HISS run on Tl2HgSe2(010) (Pbam, orthorhombic), film thickness 17.1 Å finished: calculated minimum direct band gap = 1.769 eV